Calculated properties

compound; system; method; remark; result
bare tetragonal SrTiO3(001), SrO-ended; etch step SOCl2(g) → Cl (on 4 Sr) + SOCl (on 1 O and 3 Sr), with the surface's Ti-O, Sr-O, Sr-O and Sr-O parted (SOCl2 breaking its S-Cl bond), 1.21 nm² cell; r²SCAN+rVV10; not checked against measurements; reaction energy referenced to the separated reactants -5.02 eV
splitting of Ir(CH2CHCH2)(CO)* into co-products Ir(CO)* and CH2CHCH2* on the (100) face of iridium; -; RPBE//rev-vdW-DF2; this method puts whole depositions too far uphill; ΔE of reaction with adsorbates at infinite separation -0.16 eV
splitting of surface-bound CH3CH(CH3)NCH into surface-bound CH3C(CH3)NCH and one hydrogen adatom on the nickel/silicon-terminated (010) face of NiSi (b the shortest axis, c the longest); -; RPBE//rev-vdW-DF2; not checked against measurements; ΔE of reaction with adsorbates at infinite separation 0.53 eV
reaction ZrF4* + AlI2* → AlFI2* + ZrF3* on Al-terminated D023-ZrAl3(110); -; optB88-vdW//rev-vdW-DF2; this method puts whole depositions too far uphill; ΔE of reaction with adsorbates at infinite separation 0.52 eV